Computed values

1. hydroxylated (0001) slab of wurtzite ZnO (bridging OH: 5.6 nm⁻²), surface Zn atom (bonded to 4 O; 1.2 Å below the adsorbate-free surface's top heavy atom; one of 3 alike) beside the adsorbed product of the step O-H* + InMe3 → O-InMe2* + CH4, at a coverage of 0.92/nm²: HSE06 ΔSCF on r²SCAN+rVV10 geometries (remark: its lab check passed, but had no case like this; the slab has an unscreened polarization field; the slab's own field lowers the top's lines by roughly 0.2 eV against the substrate's; its calibration, in a metal, may not carry over; the product may have lower forms) Zn 2p3/2 binding energy (referenced to the vacuum level of the adsorbate-free surface, calibrated to one measured line) 1024.75 eV